gas-phase electron-impact dissociative ionization Mo(PF₃)₅ + e⁻ → PF₃⁺ + Mo(PF₃)₄ + 2e⁻ by PBE0-D3(BJ)//ωB97X-D3(BJ) (remark: not checked against measurements) => thermochemical reaction threshold ΔE(0 K) 12.93 eV
gas-phase protolysis MoOF4 + HN(CH3)2 → MoO(N(CH3)2)F3 + HF by r2SCAN-D4//ωB97X-D3(BJ) (remark: the same calculation in ωB97M-V missed its lab check on transition metals' reaction enthalpies) => ΔH_rxn at 298 K 10.6 kJ mol⁻¹